Calculated properties

| Formula | Symmetry | System | Functional | Result | lab value |
|---|---|---|---|---|---|
| SnMgTe2 | No. 187 | - | rev-vdW-DF2 | lattice constant a 4.535 angstrom; cell length c 17.83 angstrom; crystallographic density Dx 4.166 g/cm3; nearest-neighbor distance averaged over all atoms 2.850 angstrom; d_min(Mg–first shell) 2.698 angstrom; largest Mg–ligand distance in the first coordination shell 2.985 angstrom | - |
| corundum-type gallium sesquioxide | - | biaxial ε∥ = +1.6%, (0001) plane | DFT-PBEsol | lattice constant a 5.086 angstrom; cell length c 13.30 angstrom; crystallographic density Dx 6.268 g/cm3; nearest-neighbor distance averaged over all atoms 1.948 angstrom; d_min(O–first shell) 1.948 angstrom; largest O–ligand distance in the first coordination shell 2.095 angstrom | unstrained Ga2O3 (α (corundum type), R-3c): a = 4.979, c = 13.429 Å (297 K, X-ray diffraction); unstrained Ga2O3 (α, R-3c): density 6.46 g/cm³ |
| ordered GeTe0.5Se0.5 | No. 26 | - | rev-vdW-DF2 | lattice constant a 4.081 angstrom; cell length b 4.409 angstrom; cell length c 11.59 angstrom; crystallographic density Dx 5.602 g/cm3; nearest-neighbor distance averaged over all atoms 2.639 angstrom; d_min(Te–first shell) 2.798 angstrom | - |
| Fe2CoPt2Ir3 | No. 25 | biaxial ε∥ = -1%, (010) plane | DFT-PBEsol | lattice constant a 3.674 angstrom; cell length b 3.839 angstrom; cell length c 7.450 angstrom; crystallographic density Dx 17.98 g/cm3; nearest-neighbor distance averaged over all atoms 2.587 angstrom; d_min(Fe–first shell) 2.556 angstrom | - |
| ordered W0.25Mo0.75S2 | No. 44 | +1.5% uniaxial deformation along [100] | PBE+D3(BJ) | lattice constant a 3.197 angstrom; cell length b 24.12 angstrom; cell length c 5.437 angstrom; crystallographic density Dx 5.769 g/cm3; nearest-neighbor distance averaged over all atoms 2.397 angstrom; d_min(S–first shell) 2.395 angstrom | - |
| Zr4Ni2P5 | P-3m1 | - | DFT-PBE | lattice constant a 3.725 angstrom; cell length c 15.27 angstrom | - |
| Cu3GaN | No. 221 | under 10 GPa pressure | DFT-r2SCAN | lattice constant a 3.855 angstrom; crystallographic density Dx 7.954 g/cm3; nearest-neighbor distance averaged over all atoms 2.087 angstrom; d_min(N–first shell) 1.927 angstrom; largest N–ligand distance in the first coordination shell 1.927 angstrom; volume strain εV -6.214 % | - |
| MoVSe4 | P-6m2 | -2.25% biaxial strain in the (0001) plane | rev-vdW-DF2 | lattice constant a 3.234 angstrom; cell length c 12.95 angstrom; crystallographic density Dx 6.551 g/cm3; nearest-neighbor distance averaged over all atoms 2.498 angstrom; d_min(Se–first shell) 2.470 angstrom; largest Se–ligand distance in the first coordination shell 2.526 angstrom | - |
| AlB3N4 | Imm2 | at 1 GPa | PBE+D3(BJ) | lattice constant a 2.636 angstrom; cell length b 12.37 angstrom; cell length c 4.707 angstrom; crystallographic density Dx 2.498 g/cm3; nearest-neighbor distance averaged over all atoms 1.498 angstrom; d_min(Al–first shell) 1.662 angstrom | - |
| wurtzite cadmium(II) telluride | No. 186 | - | DFT-PBEsol | lattice constant a 4.592 angstrom; cell length c 7.530 angstrom; crystallographic density Dx 5.797 g/cm3; nearest-neighbor distance averaged over all atoms 2.815 angstrom; d_min(Cd–first shell) 2.815 angstrom; largest Cd–ligand distance in the first coordination shell 2.819 angstrom | a = 4.57, c = 7.47 Å (hexagonal), density 5.9 g/cm³ (wurtzite, 300 K) |
| Hf2ZrMoN4 | No. 156 | under 5 GPa pressure | DFT-PBEsol | lattice constant a 3.019 angstrom; cell length c 11.33 angstrom; crystallographic density Dx 11.15 g/cm3; nearest-neighbor distance averaged over all atoms 2.224 angstrom; d_min(Zr–first shell) 2.294 angstrom; largest Zr–ligand distance in the first coordination shell 2.310 angstrom | - |
| Co2GeSi | P21 | -1% uniaxial strain along [010] | DFT-PBE | lattice constant a 4.542 angstrom; cell length b 4.485 angstrom; cell length c 4.559 angstrom; crystallographic density Dx 7.817 g/cm3; nearest-neighbor distance averaged over all atoms 2.335 angstrom; d_min(Si–first shell) 2.317 angstrom | - |